Calculated properties

PET-MAD-S 1.6 (machine-learned potential) run on ScZr2P (space group Cmcm), B-for-P substitution, 1 of 6 replaced finished: substitution energy = 2.71 eV
DFT-HSE06 run on cadmium diarsenide (space group I4122), Pt-for-Cd substitution, 1 of 8 replaced finished: substitution energy = 0.74 eV
r2SCAN+SOC run on Ta5Mo4 (space group P-3m1), vanadium-for-Ta substitution (site 3 of 3), 1 of 20 replaced (remark: doubtful: it includes the strain energy of another functional's geometry) finished: substitution energy = 0.21 eV
DFT-HSE06 run on SrAg2Te2 (space group I4/mmm), Se substituting for Te, 1 in 18 finished: substitution energy = -0.20 eV
DFT-HSE06 run on Ti2InN (space group P63/mmc), Mg-for-Ti substitution, 1 of 16 replaced finished: substitution energy = 1.47 eV
DFT-r2SCAN run on Mo5Ge3C (space group P63/mcm), Re-for-Mo substitution (8-fold site), 1 of 20 replaced finished: substitution energy = 0.68 eV
SevenNet-l3i5 (machine-learned potential) run on Ru2Ir9Co (space group P4/mmm), Rh substituting for Co, 1 in 4 finished: substitution energy = 0.06 eV
DFT-PBEsol run on zinc monoselenide, Ir-for-Zn substitution, 1 of 16 replaced finished: substitution energy = 3.74 eV
DFT-PBEsol run on Nb7Au (space group P4/mmm), Sc substituting for Nb (site 3 of 3), 1 in 28 finished: substitution energy = 0.04 eV
DFT-HSE06 run on LuCuSi (space group P63/mmc), La substituting for Lu, 1 in 8 finished: substitution energy = 0.25 eV
DFT-HSE06 run on C15 TaV2, Co-for-vanadium substitution, 1 of 16 replaced finished: substitution energy = -1.05 eV
PET-OMAD-S+D3(BJ) (machine-learned potential) run on bismuth disulfide (space group C2/m), Pb-for-Bi substitution (site 1 of 2), 1 of 12 replaced finished: substitution energy = 0.11 eV